Task: estimate the r²SCAN result for Mg₅Co₉P₇ (P6̄, #174).
Answer: DOS near EF (about ±0.4 eV) 0.610 states/eV per atom

Q: What does SevenNet-l3i5 (machine-learned potential) give for BeZnO2 (Pmn21) (-1% biaxial strain in the (001) plane)?
A: The volume is 9.2 Å3/atom.

Task: estimate the LAK result for LaMnMg₂ (P4/mmm, #123) (on the lattice of LaMnAl2).
Answer: DOS near EF (about ±0.2 eV) 0.659 states/eV per atom, mean Fermi velocity ⟨vF⟩ 4.969 10⁵ m/s, spin polarisation near the Fermi level -2.76 % and largest atomic spin magnetic moment 3.646 Bohr magnetons

Q: What does PBEsol give for Co₆ZrPtGe₅ (P6̄m2, #187)?
A: The E_form is -0.31 eV/atom.